monoclinic BeCd<sub>2</sub>HgSe<sub>4</sub> [Pm, #6]
functional: DFT-PBEsol
remark: doubtful: it includes the strain energy of another functional's geometry
formation enthalpy: -0.5 eV/atom

trigonal AlB<sub>3</sub>N<sub>3</sub>Sb [P3m1, #156]
functional: PET-OMat-S (machine-learned potential)
remark: doubtful: it includes the strain energy of another functional's geometry
formation enthalpy: -0.5 eV/atom

orthorhombic RuBi<sub>2</sub> [Pnnm, #58]
functional: DFT-PBEsol
formation enthalpy: 0.1 eV/atom

CsCoAs3O9 [P1]
functional: PBE+U
formation enthalpy: -1.7 eV/atom

tetragonal VTaC<sub>2</sub> [P4/mmm, #123]
functional: DFT (LDA)
formation enthalpy: -0.5 eV/atom

WNbSe4 [P-6m2]
functional: rev-vdW-DF2
formation enthalpy: -0.7 eV/atom

ScInGa2O6 [P-3m1]
functional: DFT-PBE
formation enthalpy: -2.2 eV/atom

trigonal AgSb<sub>2</sub>AlTe<sub>5</sub> [P3m1, #156]
functional: r2SCAN+rVV10
formation enthalpy: -0.2 eV/atom